NbMoSeTe3 (P3m1) (+3% biaxial strain in the (0001) plane) was studied in r²SCAN, where its near-Fermi-level density of states (DOS, window half-width ≈ 0.2 eV) equals 0.288 states/eV per atom, its spin polarisation in the vicinity of the Fermi level equals -63.68 % and its maximum local spin moment equals 0.621 Bohr magnetons.
the Nb-Co-Al compound NbCo3Al2 (P4/mmm) was studied in GGA-PBEsol, where its near-Fermi-level density of states (DOS, window half-width ≈ 0.2 eV) equals 0.519 states/eV per atom, its GH equals 113.4 GPa, its VRH-averaged elastic modulus E equals 287.4 GPa, its second-order elastic constant C11 equals 342.5 GPa, its second-order elastic constant C12 equals 126.6 GPa and its second-order elastic constant C13 equals 147.4 GPa.
Within AM05, Ni6BSn2 (Fm-3m) is found to have a near-Fermi-level density of states (DOS, window half-width ≈ 0.2 eV) of 0.651 states/eV per atom.
Within r²SCAN, the V-Pd compound VPd7 (I4/mmm) (uniaxial strain ∥ [110]: -1%) is found to have a near-Fermi-level density of states (DOS, window half-width ≈ 0.2 eV) of 0.897 states/eV per atom, a strain-induced change in total energy of 1.098 meV/atom and a stress along the uniaxial loading direction (positive for tension) of -2.220 GPa.
L1₂-ordered Pt3Ag (+2.4% biaxial strain in (001), no Poisson relaxation) was studied in SCAN, where its near-Fermi-level density of states (DOS, window half-width ≈ 0.2 eV) equals 0.886 states/eV per atom and its mean carrier speed at the Fermi energy equals 4.072 10⁵ m/s.
the zirconium tantalum carbide ZrTa3C4 (Cmmm) was studied in r²SCAN, where its near-Fermi-level density of states (DOS, window half-width ≈ 0.2 eV) equals 0.283 states/eV per atom.
Within optB88-vdW, Pb3GeSi6 (R3m) is found to have a near-Fermi-level density of states (DOS, window half-width ≈ 0.2 eV) of 0.145 states/eV per atom.
Within WC, the Y-Au-Al compound Y2Au2Al (Cmmm) is found to have a near-Fermi-level density of states (DOS, window half-width ≈ 0.2 eV) of 0.636 states/eV per atom.
AgCuHgPbTe4 (I-4) was studied in rev-vdW-DF2, where its near-Fermi-level density of states (DOS, window half-width ≈ 0.2 eV) equals 0.295 states/eV per atom.
In2Ga3P3Bi2 (R3m) was studied in r²SCAN, where its near-Fermi-level density of states (DOS, window half-width ≈ 0.2 eV) equals 0.120 states/eV per atom.
Within AM05, Zr2Co2Ag (Immm) (on the lattice of Zr2Co2Cu) is found to have a near-Fermi-level density of states (DOS, window half-width ≈ 0.2 eV) of 0.872 states/eV per atom.
Within GGA-PBEsol, the vanadium molybdenum arsenide VMoAs2 (P-3m1) is found to have a near-Fermi-level density of states (DOS, window half-width ≈ 0.2 eV) of 0.563 states/eV per atom, a mean carrier speed at the Fermi energy of 3.416 10⁵ m/s, a GH of 118.2 GPa, a VRH-averaged elastic modulus E of 291.2 GPa, a second-order elastic constant C11 of 263.0 GPa and a second-order elastic constant C12 of 96.57 GPa.
the calcium palladium phosphide CaPd2P4 (I4/mmm) (at the lattice parameters of BaPd2P4) was studied in r2SCAN-L, where its near-Fermi-level density of states (DOS, window half-width ≈ 0.2 eV) equals 0.246 states/eV per atom.
Within HSE, Cd2YSnN (P4/mmm) is found to have a near-Fermi-level density of states (DOS, window half-width ≈ 0.2 eV) of 0.179 states/eV per atom.
Within r²SCAN, Ca2Pd3Ge (R-3m) is found to have a near-Fermi-level density of states (DOS, window half-width ≈ 0.2 eV) of 0.291 states/eV per atom, an intraband plasma frequency ωp (isotropic average) of 4.159 eV, a bare in-plane plasma frequency ωp,ab of 3.469 eV, a Drude plasma energy ħω_p along the c axis of 5.275 eV, a (ρλ)_avg over directions of 20.55 10⁻¹⁶ Ω m² and a ρλ perpendicular to the c-axis of 27.36 10⁻¹⁶ Ω m².
the Li-Ru compound LiRu (P-6m2) was studied in GGA-PBEsol, where its near-Fermi-level density of states (DOS, window half-width ≈ 0.2 eV) equals 0.859 states/eV per atom, its mean carrier speed at the Fermi energy equals 5.187 10⁵ m/s, its intraband plasma frequency ωp (isotropic average) equals 7.973 eV, its bare in-plane plasma frequency ωp,ab equals 9.756 eV, its Drude plasma energy ħω_p along the c axis equals 0.578 eV and its (ρλ)_avg over directions equals 5.404 10⁻¹⁶ Ω m².